Simulation summary

compound; case; method; remark; minimum O–Hf bond length [angstrom]; distance from O to its farthest bonded Hf neighbor [angstrom]; substrate–adsorbate bond distance d(O–Hf) [angstrom]
hydroxylated monoclinic HfO2(-111), with 2.3 terminal OH and 2.3 bridging OH per nm²; "surface O atom (bonded to 3 Hf, and to Hf of the adsorbate; 1.3 Å below the adsorbate-free surface's top heavy atom) beside the adsorbed product of the step O-Hf(NEtMe)3* + H2O → O-Hf(NEtMe)2(OH)* + HNEtMe (earlier: Hf(NEtMe)4 binds at O-H and loses NEtMe as HNEtMe), coverage 0.76 per nm²"; r2SCAN+rVV10; the product may have lower forms; 2.19; 2.28; 2.18